Calculated properties

Crystal, Symmetry, Method, Share of polar phonons in the pure crystal's scattering of holes at 900 K [%], Ratio of the best axis's peak power factor with holes at 900 K by AMSET to the worst axis's at that doping, Peak power factor with holes at 900 K by AMSET along the best axis [μW/(cm K²)], Conductivity with 10¹⁹ holes per cm³ at 900 K by AMSET [S/cm], Mobility with 10¹⁹ holes per cm³ at 900 K by AMSET [cm²/(V s)]
Cl2 I2 Ta1, #71, "AMSET without the carriers' screening of phonons (r2SCAN's bands fitted to HSE06's, with spin-orbit coupling)", 92, 16.9, 2.2, 0.00, 0.0
chalcopyrite ZnSiAs₂, #122, "AMSET without the carriers' screening of phonons (r2SCAN's bands fitted to HSE06's, with spin-orbit coupling)", 86, 1.1, 58.0, 77, 48